Simulation summary

At the r²SCAN level, LaCo₂ in P6/mmm, no. 191 shows a volume of 19.8 Å³/atom.

At the r²SCAN level, La₂Pd₅Ga₃ in Ibam, no. 72 shows a volume of 19.4 Å³/atom.

According to r²SCAN, Lu16Bi15AuO48 in P1 (no spin) has a volume of 15.1 Å³/atom.

At the r²SCAN level, Hf₃Co in Cmcm, no. 63 shows a volume of 19.2 Å³/atom.